DFT results

| compound | symmetry | functional | net spin moment [Bohr magnetons per atom] |
|---|---|---|---|
| sodium metaplumbate | C2/m, No. 12 | GGA-PBE | 0.00 |
| AuI$_{2}$Cl | P2$_{1}$/m, No. 11 | r2SCAN+rVV10 | 0.00 |
| Cs$_{2}$RbHgF$_{5}$ | I4/mcm, No. 140 | r2SCAN meta-GGA | 0.00 |
| Mg2I2O9 | Cm | r2SCAN meta-GGA | 0.00 |
| Na$_{2}$CuF$_{4}$ | P2$_{1}$/c, No. 14 | GGA-PBE | 0.00 |
| CsMo2F7 | P4/mmm | r2SCAN+U | 0.00 |
| YHfTaO$_{6}$ | P$\bar{1}$, No. 2 | r2SCAN meta-GGA | 0.00 |
| hexagonal lutetium(III) hydroxide | - | r2SCAN+D4 | 0.00 |